DFT results

formula	symmetry	method	result
monoclinic thallium mercury zirconium iodide (Tl2Hg2ZrI6)	#12	r2SCAN+rVV10	computed Eg^dir (with SOC) 1.34 eV
triclinic tantalum selenide (Ta2Se9)	#2	r2SCAN+rVV10	pressure coefficient of the band gap dE_g/dP -113 meV/GPa; computed band gap volume deformation potential 2.09 eV; computed V(∂Eg^dir/∂V) 2.03 eV; bulk modulus of elasticity 18.4 GPa
orthorhombic ordered YGa0.75Al0.25	#25	r2SCAN	bulk modulus B 70 GPa
Zr5AlPb3	P63/mcm	r2SCAN	CIELAB lightness L* 76; a* value 1; yellowness (b*) 5; CIELAB chroma C* 5
hexagonal calcium zinc silicide (CaZnSi)	#194	r2SCAN	unscreened Drude ħω_p 2.83 eV; lowest principal unscreened plasma frequency 2.24 eV; lowest-energy plasmon 13.35 eV; total solar absorptance of an opaque surface 57 %; visible light transmittance of a 10 nm film 22 %; width of the energy range where the principal components of Re ε differ in sign 0.00 eV
orthorhombic intermetallic FeNiGaAl	#47	r2SCAN	number of 4p electrons per gallium atom in filled states 2.5; centre of gravity of the occupied Ga 4p states with respect to the Fermi energy -4.20 eV; number of 3p electrons per aluminum atom in filled states 2.3; centre of gravity of the occupied Al 3p states with respect to the Fermi energy -4.19 eV
Pb2O3	Cmcm	r2SCAN+rVV10 shifted to the HSE06 gap	RI at 589 nm (along a) 2.79; refractive index along the b axis at 589 nm 2.88; real part of the refractive index for E ∥ c at 589 nm 2.75
triclinic CoFLiO4P	#2	r2SCAN+U	ΔEf -2.24 eV atom⁻¹
rhombohedral barium dysprosium rhodium oxide (Ba3DyRhO6)	#167	r2SCAN	closest Rh–O contact distance 2.11 Å; closest Dy–O contact distance 2.28 Å; closest Ba–O contact distance 2.67 Å
orthorhombic intermetallic Sc2NiPtGa4	#38	r2SCAN	mean net atomic charge of Sc from Bader analysis 1.58 e; mean net atomic charge of Ni from Bader analysis -0.89 e; mean net atomic charge of Pt from Bader analysis -1.75 e; mean net atomic charge of Ga from Bader analysis -0.13 e
monoclinic calcium yttrium gold selenide (CaYAuSe3)	#11	r2SCAN	mean atoms-in-molecules (AIM) basin volume for Ca 14.3 Å³; mean atoms-in-molecules (AIM) basin volume for Y 14.8 Å³; mean atoms-in-molecules (AIM) basin volume for Au 22.4 Å³; mean atoms-in-molecules (AIM) basin volume for Se 32.2 Å³
Pd8Au2B	Imm2	r2SCAN	reflectance (λ = 450 nm) 56 %; reflectance (λ = 550 nm) 59 %; reflectance (λ = 633 nm) 60 %; reflectance (λ = 650 nm) 61 %
cubic intermetallic SrIn7	#225	r2SCAN	electric field gradient (EFG) Vzz at strontium nuclei 0.00 ×10²¹ V/m²
arupite (Ni3(PO4)2·8H2O)	-	r2SCAN+U+rVV10	m* of holes at 4° from the c-axis 5.2 m_0; valence-band hole effective mass at an angle of 4° to the reciprocal axis a* 25 m_0
hexagonal intermetallic Ba5Zn5In	#187	r2SCAN	absorption cross section per unit volume of a small sphere in water from 400 to 700 nm 24 μm²/μm³; absorption cross section per unit volume of a small sphere in water from 700 to 1350 nm 5.4 μm²/μm³
monoclinic cesium strontium niobium sulfide (CsSrNbS4)	#11	HSE06	computed minimum direct band gap 3.16 eV; computed band gap including spin-orbit coupling 3.11 eV